Calculated properties

We ran r²SCAN on orthorhombic NiCu₁₇Ge₂ in Pmm2, no. 25 and found that its bulk modulus is 159 GPa.

When zinc-blende GeSi in F-43m is calculated with HSE06, the theoretical least direct gap is 2.50 eV, the theoretical band gap with spin-orbit coupling is 1.04 eV, the density is 3.91 g/cm³ and the energy above competing phases is 18 meV/atom. As measured, Si0.5Ge0.5 (alloy, amorphous) has an optical gap of 1.43 eV (film, hydrogenated a-Si,Ge:H, about 50 at.% Ge, magnetron sputtered, Tauc plot).